DFT results

Formula & Symmetry & Method & Remark & Mixing energy relative to In2AlBAs4 and In2AlBSb4 in the Amm2 structure [meV/atom] \\
\hline
Al2In4B2Sb5As3 & Imm2 & r²SCAN+rVV10 & doubtful: it includes the strain energy of another functional's geometry & 63.65 \\